r2SCAN predicts that BaPt2Cd2 (I4/mmm) (at 3 GPa) (remark: without LO-TO splitting) has a top zone-centre optical mode of 155 cm^-1.
PBEsol gives Ag3IrAu2 (P4/mmm) a density of states within about 0.2 eV of the Fermi energy of 0.665 states/eV per atom, a Hill-averaged shear modulus G_H of 40.98 GPa, a modulus of elasticity (Hill average) of 113.8 GPa, a C11 of 261.3 GPa, a C12 of 120.6 GPa and a C13 of 143.5 GPa.
PBEsol predicts that rhombohedral MgNi2La (#166) (remark: doubtful) has a Drude ħω_p (c-axis component) of 2.916 eV.
SG4 predicts that tetragonal Sn4PtIr (#123) ((001) in-plane biaxial strain of -1.6%) has an average volume per atom of 21 Å^3/atom.
rev-vdW-DF2 predicts that BaFeRhP2 (I-4m2) has a density of states within about 0.4 eV of the Fermi energy of 0.522 states/eV per atom.
r2SCAN predicts that Li3CoNi5Ge3 (Imm2) has a density of states within about 0.4 eV of the Fermi energy of 0.551 states/eV per atom, a highest Γ-point phonon frequency of the simulation cell of 482.8 cm^-1 and an energy relative to the composition-weighted average of LiCo2Ge and LiNi2Ge in their Fm-3m forms of 1.286 meV/atom.
r2SCAN predicts that orthorhombic Ir2NbZr2 (#71) (remark: without LO-TO splitting) has a top zone-centre optical mode of 233 cm^-1.
LDA predicts that tetragonal PtRuZrSc (#119) has a density of states within about 0.4 eV of the Fermi energy of 0.709 states/eV per atom.
PET-OMAD-S (machine-learned potential) gives cubic TaRbF3 (#221) (-2.25% equibiaxial strain in (001), other strain components zero) (remark: without LO-TO splitting) a top zone-centre optical mode of 526 cm^-1.
BEEF-vdW gives tetragonal CaAgAsS4 (#82) a lowest ω_opt(Γ) (< 0 if imaginary) of 46.87 cm^-1.
vdW-DF-C09 gives Zr2TaNb5Se12 (P1) (remark: doubtful) a harmonic average of the effective mass of holes over crystal directions of 3.759 m0.
LDA gives hexagonal SnCuLa3Se7 (#173) ((0001) in-plane biaxial strain of -1.2%) a calculated electronic band gap of 1.2 eV.